We ran WC on Sr$_2$Cu$_3$O$_5$ (Immm, #71) (remark: doubtful: it includes the strain energy of another functional's geometry) and found that its heat of formation is -1.51 eV per atom.
We ran PBEsol on SnS (Pnma) and found that its heat of formation is -0.50 eV per atom. In the lab, SnS (Pnma) shows a formation enthalpy of -0.518 eV/atom (298 K).